DFT results

cubic SnP$_{2}$H$_{8}$Br$_{6}$ (Fm$\bar{3}$m) was studied in r²SCAN+rVV10, where its formation energy equals -0.40 eV per atom.
Within r2SCAN meta-GGA, hexagonal Cs$_{3}$Mn$_{2}$H$_{9}$ (P6$_{3}$/mmc) is found to have a formation energy of -0.22 eV per atom.